Calculated properties

Q: What does DD-PBE0 give for interstitial molecular H2 in low-density amorphous InGaZnO4 (ρ = 5.24 g/cm³) (Fermi level at the conduction band minimum, against H2 gas) (remark: a learned potential made the glass; not checked against measurements)?
A: The std. dev. of E_form among sites neighboring voids where H2 does not dissociate (charge 0) is 0.03 eV.

Task: estimate the HISS result for an interstitial H2 in amorphous InGaZnO_x (In:Ga:Zn = 5:1:3) (Fermi level at the conduction band minimum, against H2 gas) (remark: a learned potential made the glass; not checked against measurements).
Answer: std. dev. of E_form among sites neighboring voids where H2 does not dissociate (charge 0) 0.16 eV

Task: estimate the HISS result for an interstitial H2 molecule in a-InZnO with In:Zn = 1:3 (Fermi level at the conduction band minimum, against H2 gas) (remark: a learned potential made the glass; not checked against measurements).
Answer: std. dev. of E_form among sites neighboring voids where H2 does not dissociate (charge 0) 0.27 eV

Task: estimate the DD-PBE0 result for an interstitial O2 molecule in amorphous In-Zn oxide (In:Zn = 2:1) (Fermi level at the conduction band minimum, against O2 gas) (remark: a learned potential made the glass; not checked against measurements, and a related check on crystals missed; without dispersion).
Answer: standard deviation σ of ΔEf(q = 0) over sites adjoining voids 0.41 eV, standard deviation σ of ΔEf(q = -1) over sites adjoining voids 0.43 eV and standard deviation σ of ΔEf(q = -2) over sites adjoining voids 0.47 eV

Q: What does HSE06 (relaxed in HSE06) give for an extra H2O (molecular or dissociated to form two hydroxyls) in amorphous In2O3 (Fermi level at the conduction band minimum, against water vapour) (remark: a learned potential made the glass; not checked against measurements, and a related check on crystals missed; without dispersion)?
A: The standard deviation over sites beside voids of the formation energy (charge 0, as two hydroxyls) is 0.30 eV and the standard deviation over sites beside voids of the formation energy (charge 0, as a whole molecule) is 0.27 eV.

Task: estimate the r²SCAN result for an interstitial O2 molecule in amorphous In-Ga-Zn oxide (In:Ga:Zn = 1:1:2) (Fermi level at the conduction band minimum, against O2 gas) (remark: a learned potential made the glass; not checked against measurements, and a related check on crystals missed; without dispersion).
Answer: standard deviation σ of ΔEf(q = 0) over sites adjoining voids 0.42 eV, standard deviation σ of ΔEf(q = -1) over sites adjoining voids 0.50 eV and standard deviation σ of ΔEf(q = -2) over sites adjoining voids 0.62 eV

Task: estimate the HISS result for an interstitial O2 molecule in amorphous In-Zn oxide (In:Zn = 1:2) (Fermi level at the conduction band minimum, against O2 gas) (remark: a learned potential made the glass; not checked against measurements, and a related check on crystals missed; without dispersion).
Answer: standard deviation σ of ΔEf(q = 0) over sites adjoining voids 0.29 eV, standard deviation σ of ΔEf(q = -1) over sites adjoining voids 0.29 eV and standard deviation σ of ΔEf(q = -2) over sites adjoining voids 0.24 eV

Task: estimate the HISS result for an interstitial N2 in amorphous InGaZnO_x (In:Ga:Zn = 4:2:3) (Fermi level at the conduction band minimum, against N2 gas) (remark: a learned potential made the glass; not checked against measurements; without dispersion).
Answer: standard deviation σ of ΔEf(q = 0) over sites adjoining voids 0.40 eV

Task: estimate the HSE06 (relaxed in HSE06) result for one absorbed water molecule (undissociated or split into a hydroxyl pair) in an amorphous oxide with cation ratio In:Ga:Zn = 2:1:3 (Fermi level at the conduction band minimum, against water vapour) (remark: a learned potential made the glass; not checked against measurements, and a related check on crystals missed; without dispersion).
Answer: standard deviation over sites beside voids of the formation energy (charge 0, as two hydroxyls) 0.32 eV and standard deviation over sites beside voids of the formation energy (charge 0, as a whole molecule) 0.35 eV

Q: What does DD-PBE0 give for an interstitial N2 molecule in a-InZnO with In:Zn = 1:1 (Fermi level at the conduction band minimum, against N2 gas) (remark: a learned potential made the glass; not checked against measurements; without dispersion)?
A: The standard deviation σ of ΔEf(q = 0) over sites adjoining voids is 0.56 eV.

Task: estimate the HISS result for an interstitial N2 molecule in a-InZnO with In:Zn = 1:5 (Fermi level at the conduction band minimum, against N2 gas) (remark: a learned potential made the glass; not checked against measurements; without dispersion).
Answer: standard deviation σ of ΔEf(q = 0) over sites adjoining voids 0.49 eV

Q: What does DD-PBE0 give for an interstitial O2 in amorphous InGaZnO_x (In:Ga:Zn = 1:3:2) (Fermi level at the conduction band minimum, against O2 gas) (remark: a learned potential made the glass; not checked against measurements, and a related check on crystals missed; without dispersion)?
A: The standard deviation σ of ΔEf(q = 0) over sites adjoining voids is 0.30 eV, the standard deviation σ of ΔEf(q = -1) over sites adjoining voids is 0.24 eV and the standard deviation σ of ΔEf(q = -2) over sites adjoining voids is 0.37 eV.

Q: What does DD-PBE0 give for one added water molecule (whole or as two hydroxyls) in amorphous In-Ga-Zn oxide (In:Ga:Zn = 1:2:1) (Fermi level at the conduction band minimum, against water vapour) (remark: a learned potential made the glass; not checked against measurements, and a related check on crystals missed; without dispersion)?
A: The standard deviation over sites beside voids of the formation energy (charge 0, as two hydroxyls) is 0.29 eV and the standard deviation over sites beside voids of the formation energy (charge 0, as a whole molecule) is 0.20 eV.

Task: estimate the HISS result for an interstitial O2 in amorphous InGaZnO_x (In:Ga:Zn = 3:2:1) (Fermi level at the conduction band minimum, against O2 gas) (remark: a learned potential made the glass; not checked against measurements, and a related check on crystals missed; without dispersion).
Answer: standard deviation σ of ΔEf(q = 0) over sites adjoining voids 0.41 eV, standard deviation σ of ΔEf(q = -1) over sites adjoining voids 0.34 eV and standard deviation σ of ΔEf(q = -2) over sites adjoining voids 0.41 eV

Q: What does HISS give for an interstitial N2 molecule in amorphous In-Ga-Zn oxide (In:Ga:Zn = 3:1:1) (Fermi level at the conduction band minimum, against N2 gas) (remark: a learned potential made the glass; not checked against measurements; without dispersion)?
A: The standard deviation σ of ΔEf(q = 0) over sites adjoining voids is 0.45 eV.

Task: estimate the r²SCAN result for an interstitial O2 in amorphous InGaZnO_x (In:Ga:Zn = 1:3:6) (Fermi level at the conduction band minimum, against O2 gas) (remark: a learned potential made the glass; not checked against measurements, and a related check on crystals missed; without dispersion).
Answer: standard deviation σ of ΔEf(q = 0) over sites adjoining voids 0.33 eV, standard deviation σ of ΔEf(q = -1) over sites adjoining voids 0.22 eV and standard deviation σ of ΔEf(q = -2) over sites adjoining voids 0.43 eV